First-principles data

HSE06 on r²SCAN geometries gives an O atom (bonded to 3 Ga; 2.66 Å from the defect) at an O vacancy holding one H (charge -1; as H on metal; the missing O was bonded to 3 Ga; nearest metals Ga at 1.9 Å, Ga at 2.0 Å, Ga at 2.2 Å, Ga at 3.0 Å and Ga at 3.2 Å) in Ga2O3 with an amorphous structure (remark: such values missed their lab check; a learned potential made the glass; metals trap two of the electrons) an oxygen-17 quadrupolar coupling C_Q of 6.55 MHz.
r²SCAN on HSE06 geometries predicts that the Ca_Al–Ge_Al center in alpha-alumina (R-3c) (charge state -1, total spin 1/2, approximate point group C3) (remark: this charge is never the stable one) has a combined contribution of all aluminum atoms to the net spin magnetisation of 0.02 electrons, a combined contribution of all calcium atoms to the net spin magnetisation of 0.00 electrons, a combined contribution of all germanium atoms to the net spin magnetisation of 0.40 electrons and a combined contribution of all oxygen atoms to the net spin magnetisation of 0.58 electrons.
r²SCAN+rVV10 gives bare m-ZrO2(001) with adsorbed SiH2Cl2 (molecular adsorption, coverage 0.93 nm⁻²) (remark: the surface is metastable, as it has a lower form; at best metastable, as a reacted form is lower in r2SCAN+rVV10; a bond of the surface opens) a deformation energy of the surface of 1.96 eV, a deformation energy of the adsorbate of 3.48 eV, an interaction energy of adsorbate and substrate frozen in their adsorbed geometries of -7.75 eV, a nonlocal dispersion contribution to the adsorption energy of -0.46 eV, a ΔZPE of adsorption of 0.06 eV and a highest harmonic vibrational frequency of the adsorbate of 2308 1/cm.
r²SCAN gives the F_i defect in α-quartz silica (P3_221) (spin-polarized, total moment 0 μB at charge state +1 and 1 μB at charge state 0, not the lowest-energy structure but a metastable one at charge state 0) (remark: the same atoms are lower as another defect; this method missed its lab check) an ε(+1/0) − Ev of 0.09 eV and an Ec − ε(+1/0) of 6.52 eV.
HSE06 gives interstitial H near the Al2O3/InAs(001) interface, the InAs being In-terminated (2.1 Å into the InAs from interface 2, the lower cation-terminated (001) face of InAs against Al2O3, bonded to 1 As at charge +1, bonded to 1 In at charge -1) (remark: one site in one model) a net spin magnetic moment in charge state -1 of 0.00 Bohr magnetons, a d(H–In), shortest bond of the H atom, q = -1 of 1.726 angstrom and an IAO charge of the H atom, charge state -1 of -0.14 e.
r²SCAN+rVV10 gives a free-standing (111) film of 6 cation layers cut from polar orthorhombic (Pca21) ZrO2 (polar axis c, with 1 × (OH⁻ added on the positive face and H⁺ added on the negative face), doped with 1 Sr for Zr and 1 O vacancy per 46 Å² cell, dopants in the outermost cation layer at the polarization's positive face) (remark: not checked against measurements; includes a lasting rearrangement of the host; sensitive to the arrangement of H) a doping-induced shift of the vacuum level at the positive polar face relative to that at the negative polar face of -0.83 eV.
r²SCAN on HSE06 geometries gives La on Zr's site next to Y on Hf's site in HfZrO4 (Pc) (polar orthorhombic phase, Hf and Zr in alternate (001) planes, charge -1, spin 1/2, about C1 symmetry, nucleus: O with 1 Hf at 2.06 Å, 1 O at 2.08 Å, 1 Zr at 2.13 Å and 1 La at 2.33 Å, with the most spin) (remark: this charge is never the stable one) a ¹⁷O quadrupolar coupling constant CQ of -8.24 MHz and a spin-up minus spin-down electron count in the atom's Voronoi cell of 0.491 electrons.
HSE06 gives complex of one oxygen vacancy and 2 fluorine atoms near the a-La2O3/a-SiO2 interface (1.8 Å into the a-La2O3 from interface 1) (remark: one site in one model; a nearby site is lower; a lower state of another sort isn't counted; includes a wider rearrangement of the stack; not checked against measurements) an EB (positive = exothermic binding) from 2 atomic F, same charge +1 on both sides of the reaction of 11.03 eV.
rev-vdW-DF2//r²SCAN+rVV10 gives the etch step Cl(g) → Cl (on its neighbour Si), with none of the surface's bonds parted (the first reaction of Cl• near the Si-Si back bond of (*GeCl)(*Si)2SiCl) on Cl-terminated Si0.5Ge0.5(100)-(2×1) surface with one Cl per dimer atom (near the site: one Si atom starts bonded to Si at 2.35, Ge at 2.38, Ge at 2.40, Ge at 2.40 Å, 1.22 nm² cell) (remark: r2SCAN+rVV10 missed its lab check on barriers; another bond may react more easily; its electronic state is in doubt; one random arrangement of the alloy; semilocal DFT tends to lower or remove radicals' barriers; the etchant has already bound at the start; the saddle may be that of another motion; without the halogen atom's spin-orbit coupling) an ETS relative to the separated reactants of -1.75 eV.
TASK on r²SCAN geometries gives InGaZnO4 (R3m) with W on 4% of the Zn sites (4.9×10²⁰ cm⁻³) (crystal with Ga and Zn in separate layers, periodic array of neutral dopants, at the undoped r2SCAN lattice, site symmetry 3m, no spin-orbit coupling) (remark: the same calculation in HSE06 missed its lab check) a rigid-band optical mass m*_opt along c of the undoped crystal at matched electron density of 0.444 m_e and an optical effective mass perpendicular to the c axis (undoped host, rigid bands, same electron concentration) of 0.415 m_e.
harmonic transition-state theory on RPBE//rev-vdW-DF2 predicts that Mo(NH3)I4(ad) → Mo(NH2)I4(ad) + H(ad) on β-Mo2N(001) (Mo/N-terminated) (remark: close to its periodic image, so may depend on the cell's size; only an estimate, as no saddle converged; a reactant or product has no intact minimum) has a log10 kb (s⁻¹ per site, unit coverages) at 300 °C of 0.0.
HSE06 on r²SCAN geometries predicts that an extra Li atom in amorphous GeS2 (charge 0, mean over cells) (remark: not checked against measurements; a learned potential made the glass; charge or spin leaves the guest in some cells; the guest binds to a flaw of the glass in some cells; the glass settles at the lowest site, which raises the barrier) has a barrier for 10 Å migration out of its deepest site of 0.61 eV.
ωB97M-V//r²SCAN+rVV10 predicts that EtOH adsorbed on bare anatase TiO2(001) (coverage 0.78 per nm², reacted: split into C2H5O (on Ti) and H (on O), 1 O-H bond opened) (remark: the real surface's reconstruction is left out; the surface is metastable, as it has a lower form; other products may be lower) has a reactive adsorption energy from the gas (negative if exothermic) of -2.33 eV.
DD-r²SCAN gives the B_Be–B_Be center in wurtzite beryllium oxide (P6_3mc) (charge-state-specific ground-state geometry) (remark: not checked against measurements) a lowest principal value of the elastic dipole tensor for q = -1, EF = E_VBM (positive = expansive) of -0.9 eV, an intermediate principal value of the elastic dipole tensor (positive = expansive) for charge state -1, Fermi level at the VBM of 11.1 eV and a maximum principal elastic dipole, charge -1, EF − E_VBM = 0 (positive for expansion) of 26.2 eV.
PBEsol on HSE06 geometries predicts that the In_Ga–Va_Ga center in gallium nitride (charge -2, spin 1/2, about Cs symmetry, nucleus: Ga with 4 N at 1.93 to 1.96 Å, 3.02 Å from the atom with the most spin) has a nuclear quadrupole coupling constant (NQCC) of gallium-69 of -5.11 MHz and a spin-up minus spin-down electron count in the atom's Voronoi cell of -0.001 electrons.
HSE06 on r²SCAN geometries predicts that an O atom (bonded to 3 Ga; 2.83 Å from the defect) at an O vacancy holding one H (charge -1; as H on metal; the missing O was bonded to 2 Ga and 1 Zn; nearest metals Ga at 1.5 Å, Ga at 1.7 Å, Zn at 2.3 Å, Ga at 3.2 Å and Ga at 3.3 Å) in amorphous mixed oxide of indium, gallium and zinc in the atomic proportions 1:3:2 (remark: such values missed their lab check; a learned potential made the glass; metals trap two of the electrons, and in HSE06 such forms are almost never as stable as charge +1) has an oxygen-17 quadrupolar coupling C_Q of 5.94 MHz.